First-principles data

formula	space group	system	functional	remark	result
Pt$_{4}$Se$_{3}$S$_{3}$Te$_{2}$	-	two-dimensional (2D) nanosheet	LDA	doubtful: the gap is so narrow that the bands may be crossed or inverted	calculated lowest direct bandgap 0.575 eV
monoclinic NbInBa$_{4}$O$_{8}$	C2/m	under 12 GPa pressure	r2SCAN	-	calculated band-gap energy 2.60 eV
hexagonal Ni$_{3}$Hf	P6$_{3}$/mmc	-	PBEsol	-	volume per atom 12.4 Å^3/atom
hexagonal Zn$_{3}$Mn$_{2}$Ca	P6/mmm	-	PBE	-	largest local spin magnetic moment μ$_{spin}$ 3.360 μ_B